Computed values

r2SCAN gives the 121Sb Mössbauer effect in Y2Pt2BiSb (Pm) a ⟨δ⟩ relative to InSb of 1.42 mm/s.

r2SCAN+rVV10 gives the 121Sb Mössbauer effect in LaZrSb3 (Pbcm) a ⟨δ⟩ relative to InSb of -0.11 mm/s.

r2SCAN+rVV10 predicts that the 121Sb Mössbauer effect in BaPdPtSb2 (I4/mmm) has a ⟨δ⟩ relative to InSb of 0.44 mm/s.

r2SCAN+rVV10 predicts that the 121Sb Mössbauer effect in Sr3Ga2Sb4 (C2/c) has a ⟨δ⟩ relative to InSb of 0.84 mm/s.

r2SCAN+rVV10 gives the 121Sb Mössbauer effect in Sb4O6I (C2/m) a ⟨δ⟩ relative to InSb of -2.84 mm/s.

r2SCAN gives the 121Sb Mössbauer effect in Mg2NbPt3Sb3 (Cc) a ⟨δ⟩ relative to InSb of 1.90 mm/s.

r2SCAN predicts that the 121Sb Mössbauer effect in Sr2ScPd3Sb4 (P-4m2) has a ⟨δ⟩ relative to InSb of 0.50 mm/s.

r2SCAN+rVV10 predicts that the 121Sb Mössbauer effect in SrZnSb2 (P4/nmm) has a ⟨δ⟩ relative to InSb of -0.23 mm/s.

r2SCAN+rVV10 gives the 121Sb Mössbauer effect in Sr3Rh2Pd2Sb4 (P-3m1) a ⟨δ⟩ relative to InSb of 1.45 mm/s.

r2SCAN gives the 121Sb Mössbauer effect in La2Rh4AgSb3 (P-4m2) a ⟨δ⟩ relative to InSb of 1.99 mm/s.

r2SCAN+rVV10 gives the 121Sb Mössbauer effect in AgAuSb4 (P21/c) a ⟨δ⟩ relative to InSb of -2.09 mm/s.

r2SCAN+rVV10 predicts that the 121Sb Mössbauer effect in GaAlSb2 (R3m) has a ⟨δ⟩ relative to InSb of 1.10 mm/s.

r2SCAN gives the 121Sb Mössbauer spectrum of DyNiSb2 (P4/nmm) a ⟨δ⟩ relative to InSb of 0.19 mm/s.

r2SCAN+rVV10 gives the 121Sb Mössbauer effect in Na3Eu3GaSb4 (P63mc) a ⟨δ⟩ relative to InSb of 1.13 mm/s.

r2SCAN gives the 121Sb Mössbauer spectrum of Co3PdSb8 (P2/m) a ⟨δ⟩ relative to InSb of -0.52 mm/s.

r2SCAN gives the 121Sb Mössbauer effect in beta-LaNiSb3 a ⟨δ⟩ relative to InSb of -0.58 mm/s.

r2SCAN predicts that the 121Sb Mössbauer effect in Pd7Sb3 (C2/m) has a ⟨δ⟩ relative to InSb of 0.97 mm/s.

r2SCAN gives the 121Sb Mössbauer spectrum of La2Ir3Sb4 (Pnma) a ⟨δ⟩ relative to InSb of 1.35 mm/s.

r2SCAN+rVV10 gives the 121Sb Mössbauer effect in CuGa6Sb7Te8Cl24 (P-1) a ⟨δ⟩ relative to InSb of -5.92 mm/s.

r2SCAN+rVV10 predicts that the 121Sb Mössbauer effect in La6Bi2Sb3Te (C2/m) has a ⟨δ⟩ relative to InSb of 1.13 mm/s.

r2SCAN+rVV10 gives the 121Sb Mössbauer effect in NiPd3Sb12 (R-3) a ⟨δ⟩ relative to InSb of -1.60 mm/s.

r2SCAN+rVV10 predicts that the 121Sb Mössbauer effect in La6Sb5S (C2/m) has a ⟨δ⟩ relative to InSb of 1.08 mm/s.

r2SCAN predicts that the 121Sb Mössbauer spectrum of Ti2GaSb3 (P-4m2) has a ⟨δ⟩ relative to InSb of 0.33 mm/s.

r2SCAN predicts that the 121Sb Mössbauer effect in BaNi3Sb2 (C2/m) has a ⟨δ⟩ relative to InSb of 1.52 mm/s.